Computed values

## tungsten carbide (P-6m2), solute Rh atoms, rich limits set by the pure elements or spontaneous vacancies, ignoring other compounds
optB86b-vdW on r2SCAN geometries results
remark: the same calculation in r2SCAN missed its lab check
equilibrium activation energy for diffusion by the W vacancy mechanism, relative to its most stable site (W-rich limit): 9.87 eV
C-rich equilibrium activation enthalpy of diffusion via V_W, with its most stable site as the zero of energy: 9.38 eV